First-principles data

SiO₂-covered Si(001) strained by 1.5% in biaxial compression, Si atom (bonded to 1 H at 1.46 Å, 2 O at 1.62 to 1.76 Å and 1 Si at 2.31 Å; bonded to the added H; 0.2 Å into the Si from the interface) at interstitial H (charge +1; 0.5 Å into the amorphous SiO2 from the interface) in a stack; HSE06 (remark: one small model of the interface; includes a wider rearrangement of the stack); intrinsic-atomic-orbital (IAO) charge of Si (ground state) 1.08 e